Crystal & System & Functional & Remark & Result \\
\hline
amorphous form of Ga$_2$O$_3$ & Ga atom (bonded to 4 O; 3.81 Å from the defect) at an O vacancy holding one H (charge +1; as H on metal; the missing O was bonded to 3 Ga; nearest metals Ga at 1.7 Å, Ga at 1.8 Å, Ga at 2.4 Å, Ga at 3.0 Å and Ga at 3.1 Å) & r2SCAN meta-GGA & not checked against measurements; a learned potential made the glass; includes a lasting rearrangement of the glass; without the cell's charged background, about 0.2 eV higher per unit of positive charge; with the core hole its sign may differ & initial-state ΔBE(Ga 1s) vs. the Ga mean in the defect-free film 0.00 eV; initial-state ΔBE(Ga 1s) vs. the same atom without the defect 0.14 eV \\
SiCl$_3$N(CH$_3$)$_2$ adsorbate on the silicon-terminated (111) face of TiSi$_2$ in the C54 structure & - & RPBE//rev-vdW-DF2 & the same calculation in rev-vdW-DF2 missed its lab check & E$_{ad}$ (negative = bound) 0.33 eV; ΔE$_{form}$ against gas-phase CH$_4$, NH$_3$, SiH$_4$, HCl and H$_2$ 0.14 eV \\
adsorbate-free W(110) surface & ordered monolayer of the phosphonic acid C12H27O3P (R-PO(OH)2 → RPO3H* + ½ H2, R = dodecyl), coverage 4.72 molecules nm⁻², 1 per surface cell & BEEF-vdW on rev-vdW-DF2 geometries & this kind of calculation missed its lab check; such changes were mostly too negative & overlayer-induced change in work function ΔW -3.01 eV \\
polar orthorhombic (Pca21) ZrO2 with Ge on 12.5% of the cation sites, with the dopants filling adjacent cation planes in turn, normal to the polar phase's a axis & stress-free, Zr28Ge4O64 cell, lowest unconstrained path found for polarization reversal in 32 formula units & r2SCAN+rVV10 & - & transition-state cell volume normalised by the number of cation sites 33.42 Å3; calculated electronic band gap (at the transition state) 4.18 eV \\
Σ43 (335)[1-10] symmetric tilt grain boundary in rock-salt ZrN & - & r2SCAN meta-GGA & - & min. N-N interatomic distance, d$_{min}$ 2.48 angstrom; closest N-Zr approach 2.11 angstrom; min. Zr-Zr interatomic distance, d$_{min}$ 2.79 angstrom \\
S at the (11-23)[1-100] symmetric tilt grain boundary of hcp Ru & solute replacing Ru at 0.6 Å from the GB plane, coverage of 1 atom per 0.83 nm² & r2SCAN meta-GGA & this method missed its lab check & segregation energy relative to a substitutional site in bulk Ru (negative = favorable segregation) -2.15 eV \\
elementary step CH$_3$CH$_2$CH* → CH$_3$CH$_2$C* + H* on Si-terminated MoSi$_2$(10-11) (hexagonal phase) & - & rev-vdW-DF2 & this method missed its lab check & activation energy from the adsorbed reactant 0.78 eV \\
a free-standing (-111) film of 5 cation layers cut from monoclinic (P21/c) Hf0.5Zr0.5O2 & Hf and Zr in alternate planes, with 4 × (O replaced by NH) on each face per 44 Å² cell & one-shot HSE06 on r2SCAN+rVV10 orbitals and geometries & not checked against measurements; sensitive to the arrangement of H; the k-mesh can miss a band edge & IP (surface with the higher vacuum level) 5.48 eV; ionization energy (IE) on the side with the lower vacuum energy 5.06 eV; electron affinity (EA) at the higher-vacuum-level face 1.15 eV; electron affinity relative to the lower of the film's two vacuum levels 0.73 eV; calculated electronic band gap (counting any surface states) 4.33 eV \\
gas-phase dissociation InMe3(PMe3) → InMe2(PMe3) + CH3 & - & PBE0-D3(BJ)//ωB97X-D3(BJ) & not checked against measurements & bond strength (BDE, 0 K) 2.70 eV \\
splitting of Mo(CO)₄* into Mo(CO)₃* and CO* on the Mo₅Si₃(110) surface with silicon as the outermost layer & - & rev-vdW-DF2 & this method missed its lab check & activation energy from the adsorbed reactant 0.12 eV \\
the reaction HMe-amd* → Me-amd* + H* on Si-terminated CoSi2(111) & HMe-amd: N,N'-dimethylacetamidine, Me-amd: N,N'-dimethylacetamidinate & harmonic transition-state theory on rev-vdW-DF2 & this method missed its lab check on barriers & log10(k$_f$/s⁻¹) at 200 °C 5.3; log10(k$_f$/s⁻¹) at 300 °C 6.5; log10(k$_f$/s⁻¹) at 400 °C 7.3; log10 of the reverse rate constant in s⁻¹ at 300 °C, per site at unit coverages 3.3; log10 of the reaction probability per gas-surface collision at 300 °C 0.0 \\
bare Ir(111) slab & C atom (bonded to H and 2 O) of intact adsorbed HCOOH, at a coverage of 0.98/nm² & RPBE ΔSCF on r2SCAN+rVV10 geometries & not checked against measurements & C 1s core-level shift relative to C bonded to H and 2 O in gas-phase HCOOH, with the work function of the adsorbate-free surface added -2.77 eV \\